DFT results

1. an SnS-type monolayer of SnSiSSe (Si and S above, Sn and Se below), in a form with the cell's two metals shifted opposite ways, on the polar form's lattice: r2SCAN+rVV10 (remark: not checked against measurements; the gap closes away from the polar form, so it's sensitive to the k-mesh) total energy with respect to the polar structure 217.87 meV per 4-atom cell
2. single-layer SiS with the SnS-type structure, in a form with no polar shift, on the polar form's lattice: HSE06 on r2SCAN+rVV10 geometries (remark: not checked against measurements) total energy with respect to the polar structure 1516.39 meV per 4-atom cell
3. monolayer of SnS-type SnSiS2 whose upper sublayer holds Si and S and whose lower sublayer holds Sn and S, in a form with the polar displacement turned along the zigzag axis, on the polar form's lattice: LDA (remark: not checked against measurements; the gap closes away from the polar form, so it's sensitive to the k-mesh) total energy with respect to the polar structure 305.91 meV per 4-atom cell
4. SnS-structured monolayer SnSiSeTe with Si and Se uppermost and Sn and Te lowermost, in a form that is relaxed from a start with the two planes slid opposite ways, and the metals close together between the chalcogens, on the polar form's lattice: r2SCAN (remark: not checked against measurements; the gap closes away from the polar form, so it's sensitive to the k-mesh) total energy with respect to the polar structure -303.75 meV per 4-atom cell